{"compound": "atomic Cl adsorbed on bare monoclinic ZrO2(001)", "system": "coverage 0.93 per nm²", "method": "RPBE-D3//r2SCAN+rVV10", "remark": "not checked against measurements; the surface is metastable, as it has a lower form; a bond of the surface opens", "adsorption energy (negative if bound) [eV]": -1.71, "adsorption energy (against half a free Cl2 molecule) [eV]": -0.41}
{"compound": "NMe3 adsorbed on α-cristobalite SiO2(101) with 4.9 single silanols per nm²", "system": "coverage 0.61 × 10¹⁴ cm⁻², molecular state", "method": "rev-vdW-DF2//r2SCAN+rVV10", "remark": "the same calculation in r2SCAN+rVV10 missed its lab check", "adsorption energy (negative if bound) [eV]": -0.85}
{"compound": "adsorption system of C₂H₂ on hydroxylated HfO₂(1̄11) (monoclinic phase), 2.3 terminal and 2.3 bridging OH nm^-2", "system": "coverage 0.76 × 10¹⁴ cm⁻², molecular state", "method": "r2SCAN+rVV10 in VASP", "remark": "not checked against measurements; a bond of the surface opens", "adsorption energy (negative if bound) [eV]": -0.73}
{"compound": "AlMe2Cl adsorbed on bare TiN(111), ending in Ti", "system": "coverage 1.08 × 10¹⁴ cm⁻², molecular state", "method": "rev-vdW-DF2", "remark": "the same calculation in r2SCAN+rVV10 missed its lab check; the program warned about an electronic state; may include a change of the slab's magnetic state; counts from the monomer, though the vapour can be largely dimers; at best metastable, as a reacted form is lower in r2SCAN+rVV10", "adsorption energy (negative if bound) [eV]": -2.86}
{"compound": "Mo(NMe2)4 adsorbed on diamond(100)-(2×1), with one H on each dimer atom", "system": "coverage 0.99 × 10¹⁴ cm⁻², molecular state", "method": "r2SCAN+rVV10", "remark": "not checked against measurements", "adsorption energy (negative if bound) [eV]": -0.63}
{"compound": "SiF₂ adsorbed on the clean α-Al₂O₃(0001) surface", "system": "coverage 0.73 × 10¹⁴ cm⁻², molecular state", "method": "ωB97M-V//r2SCAN+rVV10", "remark": "not checked against measurements; partly dissociated, with a bond stretched by over 18%; at best metastable, as a reacted form is lower in r2SCAN+rVV10", "adsorption energy (negative if bound) [eV]": -1.90}
{"compound": "EtSH adsorbed on bare Ge(100), with buckled dimers (p(2×2))", "system": "coverage 0.78 × 10¹⁴ cm⁻², molecular state", "method": "RPA+rSE@PBEsol//r2SCAN+rVV10", "remark": "this method missed its lab check", "adsorption energy (negative if bound) [eV]": -1.07}
{"compound": "RuO₄/hydroxylated bixbyite Y₂O₃(111), bridging OH density 3.1 nm⁻²", "system": "coverage 0.52 × 10¹⁴ cm⁻², molecular state", "method": "rev-vdW-DF2//r2SCAN+rVV10", "remark": "not checked against measurements; the gap nearly closes, so it's sensitive to the cell and method", "adsorption energy (negative if bound) [eV]": -1.31}